Compound; Space group; System; Theory; Remark; Result
Sr2Ag4BiSb3; P-4m2, #115; -; r2SCAN+rVV10; -; luminous transmittance of a 10 nm thick film 38 %
MgTi2In2; P4/mbm, #127; -; r²SCAN; The state that began with all its spins parallel has moments of quite other sizes, and lies 54 meV per spin above this order in r2SCAN, which is far less than in the model. So its spins don't follow the model, and none of these values can be relied on; "AFM ordering temperature (T_N) 333 K; mean-field ordering temperature 587 K"
YPd3Au4; I4/mmm, #139; -; r²SCAN; -; "V_zz(Au) -7.81 ×10²¹ V/m²; EFG asymmetry parameter η at the Au site 0.03; size of the Au NMR quadrupolar coupling C_Q 103 MHz; highest zero-field quadrupole resonance frequency of the Au nuclei 51.7 MHz"
Y3IrGa3Ge2; P-62m; -; r²SCAN; -; "V_zz(Ir) 5.30 ×10²¹ V/m²; EFG asymmetry parameter η at the Ir site 0.00; size of the Ir NMR quadrupolar coupling C_Q 105 MHz; highest zero-field quadrupole resonance frequency of the Ir nuclei 52.3 MHz"
CuNi2O4; Fd-3m, #227; -; HSE06; -; calculated bandgap energy 0.4 eV
SrCaN4; C2, #5; -; r²SCAN; -; "one-dimensional r.m.s. amplitude of vibration of strontium atoms at 0 K 0.040 Å; one-dimensional r.m.s. amplitude of vibration of calcium atoms at 0 K 0.051 Å; one-dimensional r.m.s. amplitude of vibration of nitrogen atoms at 0 K 0.064 Å"
CrFe2Pd6; Fmmm, #69; -; r2SCAN+SOC; -; "chromium orbital moment m_orb for S ∥ c 0.006 Bohr magnetons; iron orbital moment m_orb for S ∥ c 0.046 Bohr magnetons; Cr orbital moment for magnetization along the a axis 0.008 Bohr magnetons; Fe orbital moment for magnetization along the a axis 0.046 Bohr magnetons"
TbVO3; P21/c, #14; -; r2SCAN+U; -; "Pugh ratio (K/G) 2.13; speed of longitudinal sound waves 6.58 km s⁻¹; v_t 3.54 km s⁻¹; Debye-averaged speed of sound 3.95 km s⁻¹; T_D 524 K; minimum lattice thermal conductivity 1.5 W/(m·K)"
CH2HgN5; P21/c, #14; -; r2SCAN+rVV10; -; "V_zz(Hg) -53.9 ×10²¹ V/m²; EFG asymmetry parameter η at the Hg site 0.65; size of the Hg NMR quadrupolar coupling C_Q 504 MHz; highest zero-field quadrupole resonance frequency of the Hg nuclei 269 MHz; V_zz(C) 1.72 ×10²¹ V/m²"
Co3RuAl4; P4/mmm, #123; -; r²SCAN; -; real part of the relative permittivity at 633 nm -0.37
Fe2PtGe; P4/mmm, #123; -; r2SCAN+SOC; -; "iron orbital moment m_orb for S ∥ c 0.048 Bohr magnetons; Fe orbital moment for magnetization along the a axis 0.057 Bohr magnetons"
V2CoGe; P21/m, #11; -; r2SCAN+SOC; -; "magnetic anisotropy constant K 0.13 MJ/m³; magnetocrystalline anisotropy (MCA) 0.021 meV per magnetic atom"
ScZr2Mn; I4/mmm, #139; -; r2SCAN+SOC; -; "magnetic anisotropy constant K 0.72 MJ/m³; magnetocrystalline anisotropy (MCA) 0.38 meV per magnetic atom"
Hf3N4; C2/m; Nb on Hf's site, site 4i at 0.23 0 0.73, in the growth that favours it most; r2SCAN with HSE06 band edges; further charges may be stable; "formation energy at the VBM for charge state +1 -1.36 eV; formation energy at the VBM for charge state 0 0.52 eV"
CeHTe; P63/mmc, #194; -; r²SCAN; -; net magnetic moment μ 0.3 μB/atom
NbN/4H-SiC (0001) Schottky contact; -; -; r²SCAN; -; specific interface energy γ_i 0.31 J/m^2
V5Mn4Ir; P4/mmm; -; r2SCAN+SOC; -; "magnetic anisotropy constant K 2.42 MJ/m³; magnetocrystalline anisotropy (MCA) 0.23 meV per magnetic atom"
C14H18N2S6; P-1, #2; -; r2SCAN+rVV10 shifted to the HSE06 gap; -; refractive index at 589 nm 3.06
TbBr; R-3m, #166; -; HSE06; 4f moments left out; maximum magnitude of the atomic-sphere moment μ(Tb) 0.14 Bohr magnetons
Fe2IrPt; Cmmm; -; r2SCAN+SOC; -; "magnetic anisotropy constant K 0.42 MJ/m³; magnetocrystalline anisotropy (MCA) 0.072 meV per magnetic atom"
Sc3AuAl3Si2; P-62m; -; r²SCAN; -; "size of the Au NMR quadrupolar coupling C_Q 87.1 MHz; highest zero-field quadrupole resonance frequency of the Au nuclei 43.6 MHz"
BSeF; P3m1, #156; 300 K; r2SCAN+rVV10; -; "phonon thermal conductivity in the a direction inside one 100 nm grain 13 W/(m·K); b-axis lattice thermal conductivity of a single 100 nm grain 13 W/(m·K); c-axis κ_ph within one 100 nm crystallite 1.2 W/(m·K)"
In3AlAs4; P-43m, #215; As_Al; HSE06; -; "charge-state transition level (+/2+) referenced to the VBM 0.48 eV; charge-state transition level (+/2+) under the CBM 0.56 eV; charge-state transition level (0/+) referenced to the VBM 0.81 eV; charge-state transition level (0/+) under the CBM 0.23 eV"
Y3IrPdAgIn3; P-6; -; r²SCAN; -; "V_zz(Ir) 39.5 ×10²¹ V/m²; EFG asymmetry parameter η at the Ir site 0.00; size of the Ir NMR quadrupolar coupling C_Q 779 MHz; highest zero-field quadrupole resonance frequency of the Ir nuclei 389 MHz"
Bi2MnTeO8; C2/m, #12; -; r2SCAN+U; -; "nearest-neighbour Mn–O distance 1.88 Å; nearest-neighbour Te–O distance 1.92 Å; nearest-neighbour Bi–O distance 2.21 Å"
AuAlTe2; P-1, #2; Au-197 Moessbauer spectrometry; r2SCAN+rVV10; -; "nuclear quadrupole splitting of Au -0.22 mm/s; V_zz(Au) -2.06 ×10²¹ V/m²; EFG asymmetry parameter η at the Au site 0.39"
P-43m Cu3TaS4(110) on Pnma K2SO4(001); -; -; r2SCAN+rVV10; -; "work of separation 0.57 J/m^2; potential step due to the interface dipole 3.81 eV"
C14 HfAl2; -; n-type carriers; r2SCAN+SOC; The undoped crystal's own electrons and holes change the coefficient by 10 μV/K or more up to 10²¹ per cm³ at 300 K, up to 10²¹ at 600 K and up to 10²¹ at 900 K, and the second set's often at heavier doping and lower temperature too. Those values hang on the overlap, and on giving electrons and holes the same relaxation time. HSE06 gives these bands no gap; Seebeck coefficient α for a doping density of 1e+19/cm³ at 900 K -9 uV/K
Nb3S4 (11-20) on a NbP (001) substrate; -; -; r2SCAN+rVV10; the work of separation and contact potential missed their lab checks; "work of separation 0.96 J/m^2; contact potential across the interface 0.17 eV"
AgCdInSe3; Cm, #8; -; GW (G₀W₀@HSE06); -; "calculated min. direct gap 1.17 eV; calculated band gap with SOC 1.15 eV; calculated direct band gap with SOC 1.15 eV"
Sc2Ir5GaSi2; P4/mbm; -; r²SCAN; -; EFG asymmetry parameter η at the Si site 0.26
Gd2Zn(SO4)2(TeO3)2; P-1; at 300 K; r²SCAN; -; "percent of heat-carrying phonon scattering due to four-phonon processes 7; off-diagonal contribution to lattice thermal conductivity in percent 13"